DFT results

optB88-vdW//rev-vdW-DF2 run on NH/Ru(0001), surface cell area 1.02 nm² finished: E_f per adsorbate at 13.8 nm⁻² (average, referenced to NH3(g) and H2(g)) = -0.08 eV, E_f per adsorbate at 15.7 nm⁻² (average, referenced to NH3(g) and H2(g)) = 0.12 eV
r2SCAN-D4//ωB97X-D3(BJ) run on the gas-phase dissociation AsOI2 → AsI2 + O (remark: not checked against measurements) finished: bond cleavage energy at 0 K = 3.66 eV
r2SCAN+rVV10//rev-vdW-DF2 run on the reaction N2H4* → NH2NH* + H* on Mo(110) precovered with 10.7 O per nm², 1.12 nm² cell (remark: the same calculation in rev-vdW-DF2 missed its lab check on clean surfaces' barriers; the layer rearranges into a lower form than its reference; the layer has a lower arrangement that the search missed; the barrier may be too high, as the path starts above the reactants' lowest state) finished: Ea,rev (from separately adsorbed products) = 1.89 eV
DD-r2SCAN run on HfZrO4 (space group Pc), Mg_Hf center, total magnetic moment 0 μB for q = 0 and 1 μB for q = -1 (remark: the same atoms are lower as another defect; one charge is never the lowest (negative U); one vibration describes it poorly; the host also self-traps holes; from an extrapolated curve; such barriers missed their lab check, and real ones can be far lower) finished: Marcus barrier for hole capture in charge state -1 = 0.24 eV